First-principles data

Calculations on MgZn5O6 (space group P31m) with PET-MAD-S 1.6+D3(BJ) (machine-learned potential) yield a shear modulus (Hill average) of 41.07 GPa, a Young's modulus (Hill average) of 112.7 GPa, an elastic constant C11 of 205.2 GPa, an elastic constant C12 of 127.2 GPa, an elastic constant C13 of 110.9 GPa and an elastic constant C33 of 208.2 GPa.
Calculations on TaPtCu4 (space group #216) with EAM (force field) yield a shear modulus (Hill average) of 66.37 GPa, a Young's modulus (Hill average) of 177.7 GPa, an elastic constant C11 of 256.0 GPa, an elastic constant C12 of 146.8 GPa, an elastic constant C44 of 75.63 GPa and a Poisson's ratio (Hill average) of 0.338.
Calculations on L12 LaPb3 with PET-OMAD-S (machine-learned potential) yield a shear modulus (Hill average) of 8.71 GPa, a Young's modulus (Hill average) of 24.53 GPa, an elastic constant C11 of 47.95 GPa, an elastic constant C12 of 42.83 GPa, an elastic constant C44 of 18.48 GPa and a Poisson's ratio (Hill average) of 0.408.
Calculations on IrPt2Zn (space group P4/mmm) with PET-MAD-S 1.6 (machine-learned potential) yield a shear modulus (Hill average) of 83.83 GPa, a Young's modulus (Hill average) of 224.1 GPa, an elastic constant C11 of 293.6 GPa, an elastic constant C12 of 217.2 GPa, an elastic constant C13 of 179.0 GPa and an elastic constant C33 of 318.8 GPa.
With PET-MAD-S 1.6 (machine-learned potential), we obtain for CsAuZnTe2 (space group #67) a shear modulus (Hill average) of 7.70 GPa, a Young's modulus (Hill average) of 20.32 GPa, a highest zone-centre vibration of the computed cell of 185.4 cm⁻¹, a Poisson's ratio (Hill average) of 0.319, a longitudinal speed of sound in a polycrystal of 2.163 km/s and a transverse speed of sound in a polycrystal of 1.114 km/s.
Calculations on chalcopyrite MgSiAs2 (space group I-42d) with PET-OMAD-S (machine-learned potential) yield a shear modulus (Hill average) of 24.04 GPa, a Young's modulus (Hill average) of 63.60 GPa, an elastic constant C11 of 89.82 GPa, an elastic constant C12 of 44.78 GPa, an elastic constant C13 of 52.32 GPa and an elastic constant C33 of 65.40 GPa.
Calculations on YCu3Al2 (space group #65) with PET-MAD-S 1.6 (machine-learned potential) yield a shear modulus (Hill average) of 66.88 GPa, a Young's modulus (Hill average) of 165.0 GPa, a Poisson's ratio (Hill average) of 0.234, a longitudinal speed of sound in a polycrystal of 5.715 km/s, a transverse speed of sound in a polycrystal of 3.370 km/s and an elastic Debye temperature of 444.2 K.
Calculations on In4NSb2As (space group #25) with PET-OMAD-S (machine-learned potential) yield a shear modulus (Hill average) of 18.76 GPa, a Young's modulus (Hill average) of 50.53 GPa, a highest zone-centre vibration of the computed cell of 459.3 cm⁻¹, an energy of mixing from In4NAs3 and In4NSb3 in the Pmm2 structure of 21.88 meV/atom, a Poisson's ratio (Hill average) of 0.347 and a Vickers hardness (empirical estimate) of 2.832 GPa.
Calculations on Ru3Pd3Ge2Si (space group #38) with MACE-MPA-0 (machine-learned potential) (remark: doubtful: it relaxed to a cell whose proportions differ from the given one's by over 8%) yield a shear modulus (Hill average) of 46.47 GPa, a Young's modulus (Hill average) of 127.7 GPa, a Poisson's ratio (Hill average) of 0.374, a longitudinal speed of sound in a polycrystal of 4.772 km/s, a transverse speed of sound in a polycrystal of 2.140 km/s and an elastic Debye temperature of 294.9 K.
Calculations on Sn2Ge4Si3C3 (space group #1) with MACE-MPA-0 (machine-learned potential) yield a shear modulus (Hill average) of 32.11 GPa, a Young's modulus (Hill average) of 86.56 GPa, a highest zone-centre vibration of the computed cell of 516.8 cm⁻¹, an energy of mixing from Ge2SiC and Sn2SiC in the R3m structure of 6.889 meV/atom, a Poisson's ratio (Hill average) of 0.348 and a Vickers hardness (empirical estimate) of 4.849 GPa.
Calculations on In2S2Te (space group #109) with DFT-PBEsol yield a shear modulus (Hill average) of 10.59 GPa, a Young's modulus (Hill average) of 26.15 GPa, an elastic constant C11 of 33.60 GPa, an elastic constant C12 of 7.73 GPa, an elastic constant C13 of 8.82 GPa and an elastic constant C33 of 30.06 GPa.
With MACE-MPA-0 (machine-learned potential), we obtain for RbFeO6Cl (space group #149) a shear modulus (Hill average) of 19.04 GPa, a Young's modulus (Hill average) of 50.16 GPa, an elastic constant C11 of 96.22 GPa, an elastic constant C12 of 58.17 GPa, an elastic constant C13 of 6.16 GPa and an elastic constant C33 of 89.34 GPa.
With DFT-PBEsol, we obtain for ordered Rb0.5K1.5Po (space group #115) a shear modulus (Hill average) of 5.77 GPa, a Young's modulus (Hill average) of 14.99 GPa, a highest zone-centre vibration of the computed cell of 122.5 cm⁻¹, an energy of mixing from K2Po and Rb2Po in the Fm-3m structure of 3.733 meV/atom, a Poisson's ratio (Hill average) of 0.298 and a longitudinal speed of sound in a polycrystal of 2.388 km/s.
With PET-OMat-S (machine-learned potential), we obtain for In3AlN3Sb (space group Pmm2) a shear modulus (Hill average) of 37.74 GPa, a Young's modulus (Hill average) of 99.08 GPa, a Poisson's ratio (Hill average) of 0.313, a longitudinal speed of sound in a polycrystal of 4.802 km/s, a transverse speed of sound in a polycrystal of 2.506 km/s and an elastic Debye temperature of 315.7 K.
Calculations on AgAlSe2 (space group #84) with DFT-PBEsol yield a shear modulus (Hill average) of 5.05 GPa, a Young's modulus (Hill average) of 13.15 GPa, an elastic constant C11 of 16.61 GPa, an elastic constant C12 of 5.59 GPa and an elastic constant C13 of 4.35 GPa.
With EAM (force field), we obtain for TaWTi (space group #38) a shear modulus (Hill average) of 72.10 GPa, a Young's modulus (Hill average) of 190.6 GPa, a Poisson's ratio (Hill average) of 0.322, a longitudinal speed of sound in a polycrystal of 4.538 km/s, a transverse speed of sound in a polycrystal of 2.325 km/s and an elastic Debye temperature of 300.8 K.
Calculations on Ru2TiMoSi4 (space group #6) with MACE-MPA-0 (machine-learned potential) yield a shear modulus (Hill average) of 69.99 GPa, a Young's modulus (Hill average) of 185.8 GPa, a Poisson's ratio (Hill average) of 0.327, a longitudinal speed of sound in a polycrystal of 6.231 km/s, a transverse speed of sound in a polycrystal of 3.159 km/s and an elastic Debye temperature of 442.0 K.
With PET-MAD-S 1.6 (machine-learned potential), we obtain for IrZn6 (space group #225) a shear modulus (Hill average) of 56.06 GPa, a Young's modulus (Hill average) of 145.3 GPa, an elastic constant C11 of 164.7 GPa, an elastic constant C12 of 95.65 GPa, an elastic constant C44 of 77.61 GPa and a Poisson's ratio (Hill average) of 0.296.
Calculations on BaBe2As2 (space group #139) with MACE-MPA-0 (machine-learned potential) yield a shear modulus (Hill average) of 32.69 GPa, a Young's modulus (Hill average) of 84.96 GPa, an elastic constant C11 of 135.0 GPa, an elastic constant C12 of 25.30 GPa, an elastic constant C13 of 52.91 GPa and an elastic constant C33 of 103.9 GPa.
With PET-OMAD-S+D3(BJ) (machine-learned potential), we obtain for La5YO9 (space group #156) (remark: doubtful: it relaxed to a cell whose proportions differ from the given one's by over 8%) a shear modulus (Hill average) of 87.91 GPa, a Young's modulus (Hill average) of 224.0 GPa, an elastic constant C11 of 368.3 GPa, an elastic constant C12 of 118.8 GPa, an elastic constant C13 of 120.0 GPa and an elastic constant C33 of 161.3 GPa.
Calculations on CsRbLi4BiSb (space group Pmm2) with DFT (LDA) yield a shear modulus (Hill average) of 11.81 GPa, a Young's modulus (Hill average) of 29.30 GPa, a highest zone-centre vibration of the computed cell of 410.2 cm⁻¹, an energy of mixing from CsRbLi4Sb2 and CsRbLi4Bi2 in the Pmm2 structure of 0.355 meV/atom, a Poisson's ratio (Hill average) of 0.241 and a longitudinal speed of sound in a polycrystal of 2.901 km/s.
With MACE-MPA-0 (machine-learned potential), we obtain for BaScZn2Ge2 (space group #164) a shear modulus (Hill average) of 32.00 GPa, a Young's modulus (Hill average) of 79.72 GPa, an elastic constant C11 of 107.4 GPa, an elastic constant C12 of 29.70 GPa, an elastic constant C13 of 36.17 GPa and an elastic constant C33 of 63.30 GPa.
Calculations on RaTiO3 (space group #221) with DFT-PBEsol yield a shear modulus (Hill average) of 111.8 GPa, a Young's modulus (Hill average) of 276.4 GPa, an elastic constant C11 of 294.9 GPa, an elastic constant C12 of 114.1 GPa and an elastic constant C44 of 129.0 GPa.
With PET-MAD-S 1.6 (machine-learned potential), we obtain for Ta4WV (space group #123) a shear modulus (Hill average) of 53.07 GPa, a Young's modulus (Hill average) of 143.2 GPa, an elastic constant C11 of 218.0 GPa, an elastic constant C12 of 127.4 GPa, an elastic constant C13 of 127.9 GPa and an elastic constant C33 of 217.2 GPa.
Calculations on AgCu2PSe4 (space group #121) with DFT-PBEsol yield a shear modulus (Hill average) of 20.82 GPa, a Young's modulus (Hill average) of 56.86 GPa, an elastic constant C11 of 92.66 GPa, an elastic constant C12 of 64.82 GPa, an elastic constant C13 of 60.61 GPa and an elastic constant C33 of 79.85 GPa.
Calculations on YLu3B4 (space group #8) with PET-OMAD-S (machine-learned potential) yield a shear modulus (Hill average) of 43.47 GPa, a Young's modulus (Hill average) of 111.7 GPa, a highest zone-centre vibration of the computed cell of 937.2 cm⁻¹, an energy of mixing from YB and LuB in the Cmcm structure of 24.03 meV/atom, a Poisson's ratio (Hill average) of 0.284 and a longitudinal speed of sound in a polycrystal of 4.124 km/s.
With Stillinger-Weber (force field), we obtain for ordered Cd0.2Hg0.8Se0.4S0.2Te0.4 (space group #8) a shear modulus (Hill average) of 18.33 GPa, a Young's modulus (Hill average) of 48.97 GPa, a highest zone-centre vibration of the computed cell of 326.9 cm⁻¹, an energy of mixing from CdHg4Se3Te2 and CdHg4S3Te2 in the Cm structure of 1.258 meV/atom, a Poisson's ratio (Hill average) of 0.336 and a longitudinal speed of sound in a polycrystal of 3.116 km/s.
Calculations on BaSrMgAs2 (space group Cmc21) with MACE-MPA-0 (machine-learned potential) yield a shear modulus (Hill average) of 21.84 GPa, a Young's modulus (Hill average) of 54.58 GPa, a Poisson's ratio (Hill average) of 0.250, a longitudinal speed of sound in a polycrystal of 3.894 km/s, a transverse speed of sound in a polycrystal of 2.250 km/s and an elastic Debye temperature of 237.4 K.
With MACE-MPA-0 (machine-learned potential), we obtain for ordered LaIn1.5Ga0.5Al2 (space group #38) a shear modulus (Hill average) of 22.66 GPa, a Young's modulus (Hill average) of 59.45 GPa, a highest zone-centre vibration of the computed cell of 287.1 cm⁻¹, an energy of mixing from LaGa2Al2 and LaIn2Al2 in the I4/mmm structure of -13.53 meV/atom, a Poisson's ratio (Hill average) of 0.312 and a longitudinal speed of sound in a polycrystal of 3.840 km/s.
Calculations on CoNi2Cu (space group P4/mmm) with SevenNet-0 (machine-learned potential) yield a shear modulus (Hill average) of 54.39 GPa, a Young's modulus (Hill average) of 148.3 GPa, an elastic constant C11 of 293.7 GPa, an elastic constant C12 of 112.6 GPa, an elastic constant C13 of 155.0 GPa and an elastic constant C33 of 204.2 GPa.
Calculations on InGa5P6 (space group #156) with MACE-MPA-0+D3(BJ) (machine-learned potential) yield a shear modulus (Hill average) of 37.97 GPa, a Young's modulus (Hill average) of 98.52 GPa, an elastic constant C11 of 131.6 GPa, an elastic constant C12 of 59.59 GPa, an elastic constant C13 of 43.61 GPa and an elastic constant C33 of 174.6 GPa.
Calculations on Na4Zn (space group #139) with PET-OMAD-S (machine-learned potential) yield a shear modulus (Hill average) of 4.86 GPa, a Young's modulus (Hill average) of 12.64 GPa, an elastic constant C11 of 15.99 GPa, an elastic constant C12 of 5.94 GPa, an elastic constant C13 of 9.26 GPa and an elastic constant C33 of 13.46 GPa.